Computed values

Compound  Space group  System  Method  Remark  Result
SnB2O3F2  P31m  -  RS-DDH+SOC  -  theoretical min. direct gap 7.065 eV
trigonal Cs1 Se2 Y1  P-3m1  -  PBEsol  -  static dielectric constant ε0 13.3
monoclinic Au2 Cs2 Se5 Te1  C2  -  PET-OMat-S (machine-learned potential)  -  average volume per atom 35.6 Å³/atom
rhombohedral Hg3 Se1 Te3 Zn1  R3m  -  r²SCAN  -  theoretical density 7.301 g/cm^3; average distance from each atom to its closest neighbor 2.644 angstrom; a 8.997 angstrom; c 10.99 angstrom; average distance from the Zn site to its 4 nearest neighbors 2.621 angstrom
h-BN  P63/mmc  at p = 8 GPa  HSE06+BSE  doubtful: the step to a band edge, which was taken from another method's bands, may not hold here  photon energy of the first optically allowed exciton resonance 5.375 eV
Pb2GeSSe2  Imm2  -  PBEsol  without LO-TO splitting  maximum zone-center phonon frequency (no LO-TO splitting) 181 cm-1
kesterite-type Cu2ZnSnS4  -  -  r²SCAN  -  lowest ω_opt(Γ) (< 0 if imaginary) 77.14 cm-1
rocksalt BaTe  -  (110) in-plane biaxial strain of +1.5%  HSE06@PBE  -  theoretical bandgap energy 2.15 eV
tetragonal In3 La1 Pd1  I4mm  -  r²SCAN  -  c-axis resistivity–mean free path product 18.13 10⁻¹⁶ Ω m²
cubic H6 Na1 Ru1 Sc1  F-43m  at the lattice parameters of NaYRuH6  GW (G₀W₀@r2SCAN)  -  theoretical bandgap energy 3.50 eV
trigonal F6 Li1 Ru1  P312  (11-20) in-plane biaxial strain of +1%  vdW-DF-C09  -  net magnetization 0.38 Bohr magnetons per atom
trigonal C1 Ge1 Si1 Sn1  P3m1  -  MS-B86bl  -  near-Fermi-level density of states (DOS, window half-width ≈ 0.2 eV) 0.043 states/eV per atom